- tetragonal Bi₂OS₂ (P4/nmm, #129), two-dimensional structure, 2-layer-thick film: HSE06@PBE EA 4.17 eV
- rhombohedral GeTiO₃ (R3̄, #148), two-dimensional structure, 2-layer-thick film: HSE06 EA 3.53 eV
- rhombohedral Si₂GeSn (R3m, #160), (112̄0)-oriented surface, 6.1-Å-thick slab passivated with hydrogen: LDA EA 3.30 eV
- orthorhombic zinc silicon nitride (Pna2₁, #33), (100)-oriented surface, film thickness 10.5 Å: HSE06@PBE EA 3.08 eV